* Hf3ZrO8 (P1), N substituting for O (site 8 of 8), 1 in 16: MACE-MPA-0 (machine-learned potential) substitution energy 5.06 eV
* B1 titanium(IV) carbide, Ta_Ti, 1 in 16: SevenNet-l3i5 (machine-learned potential) substitution energy 0.14 eV
* AsGa4P2Sb (R3m, rhombohedral), Te_As, 1 in 4: PBE (remark: doubtful: it includes the strain energy of another functional's geometry) substitution energy 0.60 eV
* ZrTiSe4 (P2/m), Bi substituting for Zr, under +2.4% of biaxial strain in the (100) plane, 1 in 4: r2SCAN (remark: doubtful: it includes the strain energy of another functional's geometry) substitution energy 4.44 eV